First-principles data

Crystal & Space group & System & Method & Result & experimental value \\
\hline
TiS2 & P21/c & - & HSE06 hybrid DFT & calculated E_gap 0.84 eV & TiS2 (C6 (CdI2 type), P-3m1): optical gap 0.7 eV (298 K, near-stoichiometric, slightly Ti-rich) \\
CMo2 & P-3m1 & +0.75% biaxial strain in the (10-10) plane & HSE06 hybrid DFT & mean atomic volume 12.4 Å³ per atom & - \\